r2SCAN molecular dynamics gives the recoil ejection of Mo from the surface of S-modified Mo(100) (10.1 S nm⁻² added to the bare surface) (kick along the outward normal to the Mo atom, which has 9 Mo-Mo and 4 Mo-S bonds to the surface and lies 1.56 Å below the highest atom, 0.79 nm² cell at 0 K, one trajectory after a recoil of 11.1 eV) an upward displacement of the Mo atom at 107.43 fs of 3.52 Å, an upward displacement of the Mo atom at 132.28 fs of 4.05 Å, an upward displacement of the Mo atom at 157.76 fs of 4.52 Å, an upward displacement of the Mo atom at 187.49 fs of 5.02 Å and an upward displacement of the Mo atom at 221.46 fs of 5.53 Å.